Simulation summary

* AgMg4Pt2 in R-3m, neutral interstitial Ag, supercell size: 28 atoms: DFT-r2SCAN density of states within about 0.4 eV of the Fermi energy 0.322 states/eV per atom
* Al3CoRu2 in P-3m1, substitutional Ag impurity at the Ru site, on 1 of 12 sublattice sites: DFT-HSE06 density of states within about 0.4 eV of the Fermi energy 0.239 states/eV per atom
* Cu4MgTi in F-43m, neutral Cu-site vacancy, supercell size: 24 atoms: DFT-r2SCAN density of states within about 0.4 eV of the Fermi energy 0.656 states/eV per atom
* Pd2PtSc in P4/mmm: r2SCAN+SOC density of states within about 0.4 eV of the Fermi energy 0.668 states/eV per atom